First-principles data

We ran RPBE//r2SCAN+rVV10 on Si₀.₅Ge₀.₅(100) with 1.6 O atoms per nm² adsorbed onto its 2×1 phase of doubly Cl-occupied dimers (one Cl on each atom) (1.23 nm^2 surface supercell) (remark: a rebuilt layer, which a real surface needn't reach; one random arrangement of the alloy; r2SCAN+rVV10 missed its lab check on level shifts) and found that its shift of the vacuum level from the unmodified surface (against the potential deep in the slab) is 0.03 eV.

We ran rev-vdW-DF2//r2SCAN+rVV10 on a rearranged form of bare monoclinic HfO2(001), after replacing 11.4 O per nm² by 2 F each (1.05 nm² cell) (remark: a rebuilt layer, which a real surface needn't reach) and found that its shift of the vacuum level from the unmodified surface (against the potential deep in the slab) is -0.44 eV.

We ran rev-vdW-DF2//r2SCAN+rVV10 on initially bare bixbyite In2O3(111), after adsorbing 5.1 HBr per nm² (1.78 nm² cell) (remark: a rebuilt layer, which a real surface needn't reach) and found that its shift of the vacuum level from the unmodified surface (against the potential deep in the slab) is 1.00 eV.

We ran RPBE//r2SCAN+rVV10 on (2×1)-reconstructed Si(100) with one H on every dimer atom after H→Br exchange of 6.8 per nm² (1.18 nm^2 surface supercell) (remark: r2SCAN+rVV10 missed its lab check on level shifts) and found that its shift of the vacuum level from the unmodified surface (against the potential deep in the slab) is 0.73 eV.

When originally unterminated anatase TiO₂(101) in which 2.6 oxygen atoms per nm² have each been exchanged for 2 chlorine (1.16 nm^2 surface supercell) is calculated with HSE06//r2SCAN+rVV10, the shift of the vacuum level from the unmodified surface (against the potential deep in the slab) is 1.05 eV.

When rearranged bare β-Ga₂O₃(010) after 2-for-1 replacement of oxygen by bromine (2.9 O replaced per nm²) (1.37 nm^2 surface supercell) is calculated with r2SCAN+rVV10 (remark: a rebuilt layer, which a real surface needn't reach), the shift of the vacuum level from the unmodified surface (against the potential deep in the slab) is -0.26 eV.

We ran rev-vdW-DF2//r2SCAN+rVV10 on initially bare (101̄0)-oriented AlN after a surface uptake of 1.1 × 10¹⁴ HBr/cm² (0.93 nm^2 surface supercell) and found that its shift of the vacuum level from the unmodified surface (against the potential deep in the slab) is 0.55 eV.

When α-quartz SiO₂(0001) with 9.7 nm⁻² geminal silanols, after Cl substitution of 3.5 nm⁻² OH (1.44 nm^2 surface supercell) is calculated with rev-vdW-DF2//r2SCAN+rVV10, the shift of the vacuum level from the unmodified surface (against the potential deep in the slab) is 0.11 eV.

We ran HSE06//r2SCAN+rVV10 on hydroxylated monoclinic ZrO2(-111), with 4.5 bridging OH per nm², after replacing 4.5 OH per nm² by Cl (1.33 nm² cell) and found that its shift of the vacuum level from the unmodified surface (against the potential deep in the slab) is 1.60 eV.

When the surface of amorphous InGaZnO₄, initially clean, on which O atoms at an areal density of 7.7 nm⁻² have each been replaced with 2 Cl (1.16 nm^2 surface supercell) is calculated with RPBE//r2SCAN+rVV10 (remark: a rebuilt layer, which a real surface needn't reach; one patch of a glass that a learned potential made), the shift of the vacuum level from the unmodified surface (against the potential deep in the slab) is 1.49 eV.

When the (101̄0) face of β-Si₃N₄, initially adsorbate-free, following HCl uptake of 1.5 molecules/nm² (1.32 nm^2 surface supercell) is calculated with HSE06//r2SCAN+rVV10 (remark: a rebuilt layer, which a real surface needn't reach), the shift of the vacuum level from the unmodified surface (against the potential deep in the slab) is -0.43 eV.

When initially bare InP(110), after adsorbing 2.0 HBr per nm² (1.47 nm² cell) is calculated with r2SCAN+rVV10 (remark: this method missed its lab check on level shifts), the shift of the vacuum level from the unmodified surface (against the potential deep in the slab) is 0.71 eV.

We ran RPBE//r2SCAN+rVV10 on amorphous Al₂O₃ with F (rearranged, 0.9 HF adsorbed per nm²) (1.11 nm^2 surface supercell) (remark: a rebuilt layer, which a real surface needn't reach; one patch of a glass that a learned potential made) and found that its shift of the vacuum level from the unmodified surface (against the potential deep in the slab) is 0.04 eV.